MgB2GeN4 [I-42m] by evGW0@r2SCAN => theoretical E$_g$ 4.69 eV
RbCsMgBrCl3 [I4mm], +3% biaxial strain in the (001) plane, other dimensions held by DFT-PBEsol => theoretical E$_g$ 4.35 eV
PbSiO$_4$ [P$\bar{4}$2$_1$m, #113] by DD-PBE0 => theoretical E$_g$ 1.82 eV
Mn2FeGa [F-43m], -3% biaxial strain in the (001) plane, other dimensions held by DFT (LDA) (remark: doubtful) => theoretical E$_g$ 0.00 eV
ZnIn3SbTe4 [P1], on the lattice of ZnIn3AsTe4 by r2SCAN+D3(BJ) => theoretical E$_g$ 1.29 eV
Nb2PtAl3 [Cmmm], +1% biaxial strain in the (001) plane by DFT-HSE06 => theoretical E$_g$ 0.00 eV
Mg$_3$ZnO$_4$ [P4/nmm, #129] by DD-RSH-CAM => theoretical E$_g$ 6.35 eV
CaF$_2$ [Pnnm, #58] by DFT-PBEsol => theoretical E$_g$ 6.83 eV; vs measured: CaF2 (fluorite, Fm-3m): band gap = 12.2 eV (low temperature)